Calculated properties

Within LAK, Mo3Al2 (space group #127) (at 10 GPa) is found to have a R at 589 nm of 44.05 %, a refractive index at 589 nm of 3.335, an extinction coefficient k at 589 nm of 2.247, a refractive index at 193 nm of 1.486 and an extinction coefficient k at 193 nm of 1.987. Ag3GeF7 (space group #160) (on the lattice of Ag3TiF7) was studied in r²SCAN, where its R at 589 nm equals 8.691 %, its refractive index at 589 nm equals 1.829, its extinction coefficient k at 589 nm equals 0.094, its refractive index at 193 nm equals 1.691 and its extinction coefficient k at 193 nm equals 0.258. metacinnabar (HgS) was studied in LDA, where its R at 589 nm equals 30.07 %, its refractive index at 589 nm equals 3.152, its extinction coefficient k at 589 nm equals 0.890, its refractive index at 193 nm equals 2.146 and its extinction coefficient k at 193 nm equals 1.314. When it is measured, the refractive index is 3.37 (at 589 nm, 4-coordinate polymorph). Sc5IrIn4 (space group #123) (-0.5% biaxial strain in the (001) plane) was studied in SCAN+rVV10, where its R at 589 nm equals 51.00 %, its refractive index at 589 nm equals 3.302, its extinction coefficient k at 589 nm equals 2.906, its refractive index at 193 nm equals 0.803 and its extinction coefficient k at 193 nm equals 2.370. SrPd3Au2 (space group #191) was studied in LDA, where its R at 589 nm equals 58.23 %, its refractive index at 589 nm equals 2.541, its extinction coefficient k at 589 nm equals 3.434, its refractive index at 193 nm equals 1.145 and its extinction coefficient k at 193 nm equals 1.398. Within TPSS, HfZr2Pt4As4 (space group #6) is found to have a R at 589 nm of 50.75 %, a refractive index at 589 nm of 4.093, an extinction coefficient k at 589 nm of 2.703, a refractive index at 193 nm of 2.084 and an extinction coefficient k at 193 nm of 2.175. Al6N2P3As (space group #156) was studied in r²SCAN, where its R at 589 nm equals 24.34 %, its refractive index at 589 nm equals 2.944, its extinction coefficient k at 589 nm equals 0.094, its refractive index at 193 nm equals 2.035 and its extinction coefficient k at 193 nm equals 2.613. B2 TiRu was studied in LDA, where its R at 589 nm equals 62.51 %, its refractive index at 589 nm equals 5.753, its extinction coefficient k at 589 nm equals 3.971, its refractive index at 193 nm equals 0.743 and its extinction coefficient k at 193 nm equals 2.768. YAuZn4 (space group F-43m) was studied in HLE17, where its R at 589 nm equals 73.05 %, its refractive index at 589 nm equals 2.541, its extinction coefficient k at 589 nm equals 5.018, its refractive index at 193 nm equals 0.635 and its extinction coefficient k at 193 nm equals 1.984. Mg4CuGa (space group #97) was studied in LDA, where its R at 589 nm equals 82.26 %, its refractive index at 589 nm equals 1.443, its extinction coefficient k at 589 nm equals 5.154, its refractive index at 193 nm equals 0.324 and its extinction coefficient k at 193 nm equals 1.650. Within rev-vdW-DF2, ordered In2SSe1.5Te0.5 (space group #6) (at 1.5 GPa) is found to have a R at 589 nm of 36.65 %, a refractive index at 589 nm of 3.839, an extinction coefficient k at 589 nm of 0.908, a refractive index at 193 nm of 1.681 and an extinction coefficient k at 193 nm of 2.202. Zr3Pt2Si4 (space group #12) (+1.5% biaxial strain in the (010) plane) was studied in r²SCAN, where its R at 589 nm equals 53.83 %, its refractive index at 589 nm equals 3.358, its extinction coefficient k at 589 nm equals 3.178, its refractive index at 193 nm equals 1.986 and its extinction coefficient k at 193 nm equals 2.298. Zr2Al3 (space group #43) was studied in r²SCAN, where its R at 589 nm equals 51.02 %, its refractive index at 589 nm equals 3.355, its extinction coefficient k at 589 nm equals 2.903, its refractive index at 193 nm equals 1.675 and its extinction coefficient k at 193 nm equals 2.733. Within r²SCAN, Hf2CN (space group C2/m) (at 3 GPa) is found to have a R at 589 nm of 44.36 %, a refractive index at 589 nm of 0.944, an extinction coefficient k at 589 nm of 1.734, a refractive index at 193 nm of 2.524 and an extinction coefficient k at 193 nm of 1.769. CoSbTe (space group Pmn21) was studied in r²SCAN, where its R at 589 nm equals 52.22 %, its refractive index at 589 nm equals 4.840, its extinction coefficient k at 589 nm equals 2.532, its refractive index at 193 nm equals 1.341 and its extinction coefficient k at 193 nm equals 2.130. In4Al2Sb3As3 (space group #115) was studied in PBEsol, where its R at 589 nm equals 40.32 %, its refractive index at 589 nm equals 4.028, its refractive index at 193 nm equals 0.812 and its extinction coefficient k at 193 nm equals 2.185.